Calculated properties

[HSE06] Mg2Ba (#194), inner-shell 3d5/2 electrons of Ba atoms: binding energy EB (EF = 0) = 776.21 eV
[HSE06 + SOC] MgSrSi (#62), conduction electrons: Seebeck coefficient α for a doping density of 1e+18/cm³ at 300 K = -400 μV/K, Seebeck coefficient α for a doping density of 1e+19/cm³ at 300 K = -208 μV/K, Seebeck coefficient α for a doping density of 1e+20/cm³ at 300 K = -74 μV/K, Seebeck coefficient α for a doping density of 1e+21/cm³ at 300 K = -48 μV/K
[r2SCAN] Y5La3O12 (#1) (remark: signs depend on the cell's orientation): piezoelectric matrix element d21 (strain-charge form) = -0.1 pC/N, piezoelectric matrix element d22 (strain-charge form) = -0.4 pC/N, piezoelectric matrix element d23 (strain-charge form) = 0.7 pC/N, piezoelectric matrix element d24 (strain-charge form) = 0.2 pC/N, piezoelectric matrix element d25 (strain-charge form) = 0.3 pC/N, piezoelectric matrix element d26 (strain-charge form) = 0.9 pC/N
[r2SCAN and r2SCAN+rVV10] V2O5 (#62): ε_inf = 3.96, ionic dielectric constant ε_ion = 3.37, index of refraction (n) = 1.99, Δn = 0.329, below-bandgap Fresnel reflectance = 0.110, electronic polarizability αe = 11.9 Å³ per formula unit; vs experiment: V2O5 (Pmmn): electronic permittivity = 4, refractive index = 2.42
[r2SCAN+rVV10] InK3P2 (#72): P a-axis RMS displacement at 298 K = 0.128 Å, rms displacement of P along the b axis at 298 K = 0.134 Å, rms displacement of P along c at 298 K = 0.123 Å
[r2SCAN+rVV10] 4H-SnS2: tin phonon band centre = 138 1/cm, sulfur phonon band centre = 250 1/cm
[r2SCAN] ferroelectric LiNbO3 (R3c): axial thermal expansivity (1/a)(da/dT) at 300 K = 16.7 ppm/°C, coefficient of linear thermal expansion (CLTE) parallel to b at 300 K = 16.7 ppm/°C, αc(300 K) = 6.8 ppm/°C; vs experiment: linear thermal expansion coefficient = 15 10⁻⁶/K (trigonal, in the basal plane, 298 K), linear thermal expansion coefficient = 7.5 10⁻⁶/K (along c, 298 K, linear term of quadratic fit about 25 C)
[r2SCAN + SOC] Ba2Ca2Sb2S (I4/mmm) (remark: The undoped crystal's own electrons and holes change the coefficient by 10 μV/K or more up to 10¹⁹ per cm³ at 900 K, and the second set's often at heavier doping and lower temperature too. Those values hang on the gap, and on giving electrons and holes the same relaxation time. r2SCAN usually makes a gap too narrow. HSE06 gives these bands a gap of 0.88 eV): a-axis electrical conductivity per relaxation time σ/τ of the undoped material at 600 K = 0.0063 ×10¹⁸ per Ω m s, a-axis electrical conductivity per relaxation time σ/τ of the undoped material at 900 K = 0.11 ×10¹⁸ per Ω m s, undoped electrical conductivity over relaxation time along the c axis at 600 K = 0.0013 ×10¹⁸ per Ω m s, undoped electrical conductivity over relaxation time along the c axis at 900 K = 0.023 ×10¹⁸ per Ω m s
[HSE06 + SOC] Ca3SiO (#221), hole carriers: Seebeck coefficient α for a doping density of 1e+18/cm³ at 900 K = 153 μV/K, Seebeck coefficient α for a doping density of 1e+19/cm³ at 900 K = 321 μV/K, Seebeck coefficient α for a doping density of 1e+20/cm³ at 900 K = 170 μV/K, Seebeck coefficient α for a doping density of 1e+21/cm³ at 900 K = 65 μV/K
[r2SCAN] beta-LaB5O9: La a-axis RMS displacement at 298 K = 0.069 Å, rms displacement of La along the b axis at 298 K = 0.074 Å, rms displacement of La along c at 298 K = 0.070 Å, B a-axis RMS displacement at 298 K = 0.071 Å, rms displacement of B along the b axis at 298 K = 0.075 Å, rms displacement of B along c at 298 K = 0.072 Å
[r2SCAN+U and HSE06] CaCo3V4O12 (P1): band center of the strongest IR absorption = 262 1/cm, integrated molar absorption coefficient of the strongest IR band = 3490 km/mol, sum of IR intensities = 33664 km/mol, highest longitudinal-optic (LO) polar mode frequency = 829 1/cm
[HSE06 + SOC] Bi2CaO6 (#136): a-axis electrical conductivity per relaxation time σ/τ of the undoped material at 600 K = 0.00037 ×10¹⁸ per Ω m s, a-axis electrical conductivity per relaxation time σ/τ of the undoped material at 900 K = 0.017 ×10¹⁸ per Ω m s, undoped electrical conductivity over relaxation time along the c axis at 600 K = 0.00041 ×10¹⁸ per Ω m s, undoped electrical conductivity over relaxation time along the c axis at 900 K = 0.019 ×10¹⁸ per Ω m s
[r2SCAN] AlPO4 (#82): powder SHG coefficient = 0.35 pm/V, maximum second-order NLO coefficient d for co-polarized fundamental and SH waves = 0.48 pm/V, Miller's rule coefficient Δ = 0.270 pm/V
[PBEsol + SOC] SnLa (#63): bulk resistivity at room temperature = 52.0 micro-ohm cm
[PBEsol + SOC] ThNiSi (I41md): bulk resistivity at room temperature = 93.0 micro-ohm cm
[r2SCAN] spinel Ir2CuS4: electron–phonon coupling constant λ = 0.59, relative contribution of the three lowest phonon branches to λ = 29 %, SC transition temperature (Tc) = 2.3 K, anisotropic Tc = 2.4 K, McMillan Tc = 2.7 K, Tc (Allen-Dynes) = 2.8 K